Simulation summary

Crystal	Symmetry	Method	Remark	Enthalpy of mixing ΔH_mix from the C2/m end members Sn5CdSe6 and Sn5CdTe6 [meV/atom]
CdSe5Sn5Te	Cm	DFT (PBEsol)	-	5.896
CdSeSn5Te5	Cm	hybrid DFT (HSE06)	doubtful: it includes the strain energy of another functional's geometry	3.484